Computed values

SeTe2Zn3 (Cc) by the study of doping limits (r²SCAN+rVV10, against HSE06's band edges) -> EC − EF at the n-type doping limit 0.29 eV, E_pin(p-type) − E_VBM -0.53 eV
BaSe3 (P-42_1m) by the study of doping limits (r²SCAN+rVV10, against HSE06's band edges) -> EC − EF at the n-type doping limit 0.26 eV, E_pin(p-type) − E_VBM -0.33 eV